Simulation summary

Calculations on MnNi2Se3 in P6_3/mmc, no. 194 with r²SCAN+rVV10 yield a formation energy per atom of -0.5 eV atom⁻¹. With r²SCAN, we obtain for Cs2LiLaBi2 in Ibam a mass per unit volume of 5.12 g/cm3, an energy above the lowest-energy combination of other phases of 37 meV/atom and a cohesive energy of the solid of 2.68 eV atom⁻¹. Calculations on Bi2O6Sr in P-31m, no. 162 with HSE yield a theoretical E_g^dir of 2.95 eV and a theoretical band gap including spin-orbit coupling of 2.84 eV. In experiments on it, the optical gap is 2.0 eV (diffuse reflectance). Calculations on AlBeRh2 in P4/mmm, no. 123 with r²SCAN yield a formation energy per atom of -0.9 eV atom⁻¹. Calculations on Cr2MnO6 in P2_1, no. 4 with r²SCAN+U yield a site magnetic moment (max.) of 2.72 μB, a μ_0M_s of 0.97 T, an absolute DOS spin polarization at E_F of 100 % and a min(E_non-FM) − E_FM of 12.5 meV per magnetic atom. With HSE, we obtain for ClLaN2Sr2 in P-3m1, no. 164 a formation energy per atom of -1.4 eV atom⁻¹. With HSE, we obtain for Ag2Br3Cs in Cmcm, no. 63 a theoretical E_g^dir of 3.31 eV. Calculations on Au2Ba3O6 in C2/m, no. 12 with an optimally tuned hybrid with spin-orbit coupling yield a theoretical E_gap of 3.6 eV. With r²SCAN, we obtain for potassium aluminium hydride (KAlH4) in P3_221, no. 154 (metal: K, role: anode, start: crystal) (remark: the crystal is unstable) an average potential for potassium uptake down to 0.05 V of 0.24 V. Calculations on O30S20Si16Sn9 in P-1, no. 2 with r²SCAN+rVV10 yield a formation energy per atom of -2.0 eV atom⁻¹. Calculations on MnPd2Sc in Fm-3m, no. 225 with r²SCAN yield a mean atomic volume of 16 Å³/atom. Calculations on O4PbV in I4_1/a, no. 88 with r²SCAN+U yield a mass per unit volume of 7.13 g/cm3, an energy above the lowest-energy combination of other phases of 75 meV/atom and an electronic density of states at the Fermi level N(E_F) of 0.19 per eV per atom. With r²SCAN, we obtain for V3Cr2B12 in P6/mmm a formation energy per atom of -0.5 eV atom⁻¹. With GGA-PBE, we obtain for Fe5Sn3 in Cmcm, no. 63 a formation energy per atom of 0.1 eV atom⁻¹. Calculations on KNbO5RbSm in P4/nmm, no. 129 with r²SCAN yield a mass per unit volume of 4.94 g/cm3 and an energy above the lowest-energy combination of other phases of 15 meV/atom. With r²SCAN, we obtain for NiO3V in C2/m, no. 12 a mean atomic volume of 10 Å³/atom. Calculations on IOYb in P4/nmm, no. 129 with GGA-PBEsol yield a Hubbard-I f-to-conduction-band excitation energy of 7.8 eV. With r²SCAN+U, we obtain for F5K2Ni in Cmc2_1, no. 36 a mean atomic volume of 16 Å³/atom. Calculations on Cu2Ga9La3Ru4 in Cmmm, no. 65 with r²SCAN yield a net spin moment of 0.0 μB/atom. With r²SCAN, we obtain for Fe2Mo Laves phase a site magnetic moment (max.) of 2.72 μB, a μ_0M_s of 1.60 T, an absolute DOS spin polarization at E_F of 0.0 % and a min(E_non-FM) − E_FM of 23 meV per magnetic atom. Calculations on CsFO5Ru2 in I4_1md, no. 109 with r²SCAN yield a mean atomic volume of 15 Å³/atom. With r²SCAN, we obtain for BaCu3Pd2 in P6/mmm, no. 191 a shear modulus of elasticity of 37 GPa and a modulus of elasticity in tension of 99 GPa. Calculations on AgSbTe2 in Fd-3m with r²SCAN+rVV10 yield a shear modulus of elasticity of 22 GPa and a modulus of elasticity in tension of 59 GPa. With r²SCAN+U, we obtain for Mn2O3 in Imm2 a net spin moment of 1.6 μB/atom.